Computed values

Within BEEF-vdW, La2W3O12 [C2/c] is found to have a computed bandgap energy of 3.86 eV.
ZrAg2In [P4mm] was studied in r²SCAN+D3(BJ)-ATM, where its computed bandgap energy equals 0.00 eV.
Ba2PtPd [P21/m] was studied in DFT (LDA), where its computed bandgap energy equals 0.00 eV.
Sc2In2S(11-20) surface [R-3m] (3.5 Å thin film) was studied in DFT-HSE06, where its computed bandgap energy equals 0.00 eV.
The (110) surface of triclinic CuWO4 [P-1] (3.4 Å film) was studied in HISS (remark: not the ground state), where its computed bandgap energy equals 4.62 eV. When bulk CuWO4 (P-1) is measured, the band gap is 2.25 eV.
Within DFT-PBEsol, nadorite (PbSbO2Cl) is found to have a computed bandgap energy of 1.83 eV.
CsAgBr3 [I4/mmm] was studied in r²SCAN+D3(BJ), where its computed bandgap energy equals 0.00 eV.
Y2ScCu3(110) surface [P4/mmm] (9.5 Å thin film) was studied in DFT-HSE06, where its computed bandgap energy equals 0.00 eV.